DFT results

Calculations on GaN(0001), with NH2 on three in four of the top Ga atoms and NH3 on the rest, after adsorbing 7.6 HCl per nm² (1.05 nm² cell) with r2SCAN+rVV10 (remark: a rebuilt layer, which a real surface needn't reach; the polar slab has an unscreened field) yield a pre-modification mean Bader charge, lifted surface Ga bonded to 1 added Cl of 1.68 e and a post-modification mean Bader charge, lifted surface Ga bonded to 1 added Cl of 1.73 e.